First-principles data

According to r²SCAN+rVV10, an N atom (bonded to 2 C and Hf, and to Al of the surface; one of 3 alike) of intact adsorbed Hf(NEtMe)4 on bare, unpassivated (0001) surface of the α polymorph of Al2O3 (surface concentration Γ = 0.73 nm⁻²) has a shortest bond length N-C of 1.48 Å, a longest bond length N-C of 1.51 Å, a bond length N-Hf of 2.30 Å, a bond length N-Al (to the surface) of 1.89 Å and a height above the adsorbate-free surface's top heavy atom of 2.2 Å.
At the ωB97M-V//ωB97X-D3(BJ) level, the reaction GeCl2I(g) + e⁻ → GeCl2⁻(g) + I(g) (remark: not checked against measurements) shows a thermochemical threshold energy at 0 K of -0.77 eV.
At the HSE06 on r²SCAN geometries level, a Ga atom (bonded to 4 O; 3.46 Å from the defect) at an O vacancy holding two H (charge 0; as two H on metals; the missing O was bonded to 3 Ga; nearest metals Ga at 1.8 Å, Ga at 1.8 Å, Ga at 2.5 Å, Ga at 3.1 Å and Ga at 3.5 Å) in amorphous Ga2O3 (remark: such values missed their lab check; a learned potential made the glass) shows a quadrupole coupling C_Q of ⁷¹Ga of 14.7 MHz.
According to rev-vdW-DF2, O_ad on Al3Ti(110) (Al termination) (least strongly bound atom of the O adlayer (5.7 nm⁻², 4 per cell), lowest-energy site, other adatoms remaining on the surface) (remark: metastable, as a structure with another adatom moved lies lower) has a height of O above the clean surface's top atoms of 0.50 Å, a distance from O to the nearest Al of 1.80 Å, a distance from O to the nearest other O of the layer of 2.73 Å and a Bader charge of O of -1.73 e.
At the RPBE-D3//r²SCAN+rVV10 level, Si(OEt)4 adsorbed on bare MgO(100) (coverage 0.71 per nm², intact) (remark: not checked against measurements) shows an adsorption energy (negative if bound) of -2.06 eV.
According to LAK + Landauer transport, Cu at the Σ7 (321) symmetric tilt boundary with a [-111] tilt axis in bcc molybdenum (substitutional (Mo replaced), solute loading 1.08 atoms per nm²) (remark: the same calculation in r2SCAN missed its lab check on pure metals' clean boundaries; may not be converged) has a specific resistance added to the clean boundary's of 0.095 fΩ m², a specific resistance of 0.897 fΩ m², a mean electron reflection probability of 50.7 % and a Landauer conductance per area of 0.5651 ×10¹⁵ S/m².
At the r²SCAN level, the B–Pt complex (B_Si–Pt_Si) in Si-I (charge -1, Cs symmetry, local vibrational mode: the 3rd highest of 3) (remark: less sure, as it changed much in a smaller cell) shows a share of the mode's kinetic energy (on the defect's B) of 0.77, a share of the mode's kinetic energy (on a Si 2.10 Å from the defect's B) of 0.07, a share of the mode's kinetic energy (on a Si 2.01 Å from the defect's B) of 0.04 and an angle of the motion from a ⟨110⟩ direction (for the defect's B) of 11 degrees.
According to r²SCAN, a Ga atom (bonded to 5 O; 2.51 Å from the defect) at interstitial H (charge -1; as a hydroxyl; nearest metals Ga at 2.5 Å, Ga at 2.5 Å, Zn at 2.6 Å, Zn at 3.0 Å and In at 3.3 Å) in amorphous InGaZnO4 (remark: such values missed their lab check; a learned potential made the glass; it may ionize in a larger cell; metals trap two of the electrons, and in HSE06 such forms are almost never as stable as charge +1; includes a lasting rearrangement of the glass) has a quadrupole coupling C_Q of ⁷¹Ga of -11.6 MHz and a field-gradient asymmetry η of 0.23.
At the LAK on r²SCAN geometries level, an O atom (neighbours In at 2.09 Å (which has 6 O), In at 2.14 Å (4 O), In at 2.19 Å (6 O), In at 2.38 Å (6 O); 3.1 Å from the defect) at an O vacancy (charge +1; the missing O was bonded to 4 In; nearest metals In at 1.7 Å, In at 2.2 Å, In at 2.3 Å, In at 2.4 Å and Zn at 3.7 Å) in amorphous In-Ga-Zn-O (In:Ga:Zn = 5:1:6) (remark: not checked against measurements; a learned potential made the glass; it may ionize in a larger cell; this form is never the stable one in HSE06) shows an isotropic ¹⁷O hyperfine coupling of -50.5 MHz, a principal ¹⁷O hyperfine value (smallest in size) of -43.4 MHz, a principal ¹⁷O hyperfine value (middle in size) of -43.9 MHz and a principal ¹⁷O hyperfine value (largest in size) of -64.2 MHz.
According to r²SCAN, Si on Hf's site in monoclinic HfO2 (space group P21/c) (in its lowest form at each charge) (remark: not checked against measurements) has a relaxation volume (charge +1, Fermi level at the valence band top) of -4.5 Å³ and a relaxation volume (charge +1, Fermi level at the conduction band bottom) of -3.7 Å³.
According to HSE06, polar orthorhombic (Pca2_1) Hf0.5Zr0.5O2, Al on 6.25% of cation sites, Y on 6.25% of cation sites, compensating O vacancies on 3.12% of O sites (stress-free, Hf14Zr14Al2Y2O62 SQS supercell, one configuration) (remark: not checked against measurements) has a calculated band gap (counting any defect levels) of 5.20 eV.
At the r²SCAN+rVV10//rev-vdW-DF2 level, the reaction [CuCl]4(g) → 4 CuCl(s) (remark: this method missed its lab check, putting depositions too far uphill) shows an electronic reaction energy of -1.72 eV, a reaction free energy with each gas at 1 bar (200 °C) of -0.92 eV, a reaction free energy with each gas at 1 bar (300 °C) of -0.77 eV and a reaction free energy with each gas at 1 bar (400 °C) of -0.62 eV.
At the r²SCAN+rVV10 level, a freestanding Hf0.5Zr0.5O2 membrane with (101) faces and 8 cation layers, derived from the tetragonal P42/nmc polymorph (indexed on a 3.6 × 3.6 × 5.2 Å cell, Hf and Zr in alternate planes, in-plane lattice relaxed, with areas as cut, bare) (remark: not checked against measurements; the k-mesh can miss a band edge) shows an ionisation energy (face with the higher vacuum level) of 7.36 eV, an ionisation energy (face with the lower vacuum level) of 7.11 eV, an electron affinity (face with the higher vacuum level) of 3.05 eV, an electron affinity (face with the lower vacuum level) of 2.80 eV and a calculated band gap (counting any surface states) of 4.31 eV.
At the HSE06 on r²SCAN geometries level, bulk Si (Fd-3m) containing As_Si defects at a site fraction of 1.85% (9.2×10²⁰ cm⁻³) (neutral dopants arranged periodically, fixed undoped r2SCAN cell, without spin-orbit interaction) (remark: this method missed its lab check) shows a calculated change in the band gap (undoped host with as many electrons in jellium) of -0.031 eV, an optical effective mass (undoped host with as many electrons in jellium) of 0.352 m_e and a unscreened plasma energy (undoped host with as many electrons in jellium) of 1.90 eV.
At the HSE06 on r²SCAN geometries level, an In atom (bonded to 5 O at 2.10 to 2.25 Å) in amorphous In-Ga-Zn oxide (In:Ga:Zn = 1:1:2) (defect-free, quenched sample 1) (remark: such values missed their lab check, which had only other elements; a learned potential made the glass; the sign means little, as η is near 1) shows a quadrupole coupling C_Q of ¹¹⁵In of 223 MHz.
At the r²SCAN+rVV10 level, one Fe atom on free-standing monolayer 1H-WS2 with one S vacancy in the upper face (at the transition state for passing through) shows a deformation energy of the sheet of 4.07 eV.
At the PBE0-D3(BJ)//ωB97X-D3(BJ) level, the gas-phase dissociative electron attachment e⁻ + GeMe3(SiH3) → GeMe3⁻ + SiH3 (remark: not checked against measurements) shows a thermochemical threshold energy at 0 K of 1.98 eV.
According to transition-state theory on rev-vdW-DF2 with r²SCAN+rVV10's prefactor, a Ni monomer on bare NiAl(110) (remark: the same calculation in r2SCAN+rVV10 missed its lab check on barriers) has a rate per path of hopping in the easiest direction (25 °C) of 330000 s⁻¹, a rate per path of hopping in the easiest direction (100 °C) of 8.6e+06 s⁻¹, a rate per path of hopping in the easiest direction (250 °C) of 3.6e+08 s⁻¹ and a rate per path of hopping in the easiest direction (400 °C) of 2.8e+09 s⁻¹.
At the rev-vdW-DF2//r²SCAN+rVV10 level, the reaction Ru(EtCp)2 → C14H17Ru* + H* (by C-H scission, on the surface's metal atoms; Ru(EtCp)2 = bis(ethylcyclopentadienyl)ruthenium) at a full inhibitor layer of pivalic acid (bound by tBuCOOH → C5H9O2* + ½ H2; 3.9 per nm²) on TiN(100) (clean surface) (simulation cell cross-section 1.78 nm²) (remark: not checked against measurements; from a constrained structure, not a true saddle; the reference layer relaxed to a lower form) shows a transition-state energy (relative to the separated reactants) of 2.76 eV and a shift of the transition-state energy by the inhibitor (inhibited less uninhibited surface, each at its best site) of 2.27 eV.
At the r²SCAN+rVV10 level, polar orthorhombic (Pca21) Hf0.5Zr0.5O2 with Sc on 12.5% of the cation sites and Ta on 12.5% of the cation sites (0 GPa, Hf12Zr12Sc4Ta4O64 quasirandom supercell, single configuration, single domain, 1-axis on the long axis, 3-axis on the polarization vector as defined from cubic fluorite) (remark: not checked against measurements) shows a piezoelectric constant e33 of -1.52 C/m², a piezoelectric constant e31 of -1.95 C/m², a piezoelectric constant e32 of -1.71 C/m², a piezoelectric constant e15 of -0.33 C/m² and a piezoelectric constant e24 of 0.66 C/m².
At the r²SCAN level, the Ru–vacancy pair (Ru_Cu–V_Cu) in fcc Cu (at the lowest point of the migration energy curve) (remark: a rival form or path lies close; the same calculation in PBEsol missed its lab check) shows a relaxation volume of -0.9 Å³.
At the PBE0-D3(BJ)//ωB97X-D3(BJ) level, the gas-phase EI fragmentation Rh(N2) + e⁻ → [N2]⁺ + Rh + 2e⁻ (remark: not checked against measurements; a ground state's spin is unsure; an atom's spin-orbit lowering may be too small) shows a thermochemical threshold energy at 0 K of 16.61 eV.
According to r²SCAN+rVV10, a freestanding ZrO2 membrane with (110) faces and 6 cation layers, derived from the tetragonal P42/nmc polymorph (hkl for a 3.6 × 3.6 × 5.2 Å cell, adsorbate-free, in-plane cell optimized, areas quoted as cleaved) (remark: not checked against measurements) has a spacing between cation layers 1 and 2 (counted from the surface, mean of both faces) of 2.627 Å, a spacing between cation layers 2 and 3 (counted from the surface, mean of both faces) of 2.585 Å and a spacing between cation layers 3 and 4 (counted from the surface, mean of both faces) of 2.573 Å.
According to LDA, wurtzite Al0.75Sc0.25N with Hf on 6.25% of the cation sites and compensating vacancies on 2.08% of the cation sites ((0001) film at -2% biaxial strain, one quasi-random Al32Sc12Hf3N48 cell) (remark: not checked against measurements) has a longitudinal sound speed along c at open circuit of 8.25 km/s.
At the RPBE//r²SCAN+rVV10 level, the ligand transfer F* + SiCl2(CH3)2 → Cl* + SiFCl(CH3)2, which hands Cl to a top Al atom (originally bonded to 5 F) on α-AlF3(01-12) at its fivefold site (1.92 nm² cell) (remark: r2SCAN+rVV10 missed its lab check on barriers; the ligand ends on another atom) shows an overall barrier (largest rise from any state to a later one, desorption included) of 0.64 eV.
According to r²SCAN with HSE06 band edges, an Ag-for-Sc substitution (Ag_Sc) in monoclinic ScAl7N8 (space group Cm) (alloy with ordered site occupancies, growth conditions best suited to forming the defect, μ_Ag − μ_Ag(elemental) = 0 eV, μ_Sc − μ_Sc(elemental) = -3.33 eV) (remark: the host itself is unstable; the chemical potentials are unsure; an unsure finite-size correction; not checked against measurements) has a formation energy with Fermi level at valence band top (charge +4) of 3.60 eV and a formation energy with Fermi level at valence band top (charge -3) of 16.13 eV.
According to r²SCAN, an In atom (bonded to 5 O and 1 H; to 5 O without the defect; 2.21 Å from the defect) at an O vacancy holding two H (charge +2; as one H on metal and a hydroxyl; the missing O was bonded to 4 In; nearest metals In at 2.1 Å, In at 2.2 Å, In at 2.3 Å, In at 2.7 Å and In at 3.6 Å) in amorphous In-Ga-Zn-O (In:Ga:Zn = 4:1:1) (remark: such values missed their lab check, which had only other elements; a learned potential made the glass; includes a lasting rearrangement of the glass) has a quadrupole coupling C_Q of ¹¹⁵In of 284 MHz and a field-gradient asymmetry η of 0.54.
According to r²SCAN on r²SCAN+rVV10 geometries, an Al atom (bonded to 3 C, and to O of the surface) of intact adsorbed AlEt3 on α-quartz SiO2(0001) with 9.7 geminal silanols per nm² (coverage 0.70 per nm²) has a Bader charge of Al (ground state) of 2.30 e, a Bader charge of Al (with the core hole, counting its charge) of 2.35 e and an adsorbate's gain of Bader electrons with the core hole (which overstates the charge transfer) of 0.12.
According to transition-state theory with Eckart tunneling on PBE0-D3(BJ)//ωB97X-D3(BJ), the gas-phase reaction MoOF4 + SiH(OSiH3)3 → MoH(OSi(OSiH3)3)F4 (second reactant: a molecular model of a hydride; surface modeled: silica) (remark: not checked against measurements) has a log10 of the rate constant in cm³ molecule⁻¹ s⁻¹ (100 °C, high-pressure limit) of -31.6, a log10 of the rate constant in cm³ molecule⁻¹ s⁻¹ (200 °C, high-pressure limit) of -28.2, a log10 of the rate constant in cm³ molecule⁻¹ s⁻¹ (300 °C, high-pressure limit) of -25.9 and a log10 of the rate constant in cm³ molecule⁻¹ s⁻¹ (400 °C, high-pressure limit) of -24.3.
According to r²SCAN, sigma-5 (210)[001] symmetric tilt grain boundary in fcc Al with Hg impurity (area per solute atom of 0.89 nm²) (remark: not checked against measurements) has a free-surface segregation energy from a substitutional site in bulk Al (negative if bound) (solute at its most stable site on either fracture surface) of -1.12 eV.
At the harmonic transition-state theory on rev-vdW-DF2 level, the reaction Ru(chd)(CO)3* → Ru(CO)3* + chd* on Ru(0001) precovered with 7.5 H per nm² (1.59 nm² cell, chd: 1,3-cyclohexadiene) (remark: this method missed its lab check on clean surfaces' barriers; DFT didn't follow the whole path; may be too fast, as any rise to the separated fragments isn't counted) shows a log10 of the forward rate constant in s⁻¹ (200 °C) of -2.3, a log10 of the forward rate constant in s⁻¹ (300 °C) of 0.8, a log10 of the forward rate constant in s⁻¹ (400 °C) of 2.9 and a log10 of the reaction probability per collision from the gas (300 °C, if the layer doesn't block it) of 0.0.
At the transition-state theory on optB88-vdW//r²SCAN+rVV10 level, the reaction O-H* + HfCl4 → O-HfCl3* + HCl at a full inhibitor layer of ethanol (bound by EtOH + OH* → C2H5O* + H2O; 5.6 per nm²), less one molecule per cell, on Cu2O(100) surface bearing 5.6 bridging OH groups per nm², representing the native oxide of copper (1.43 nm² supercell, gas pressure 10 Pa) (remark: not checked against measurements; with estimated vibrations) shows a log10 of the rate constant of the reaction from the adsorbed state in s⁻¹ (250 °C) of 5.3.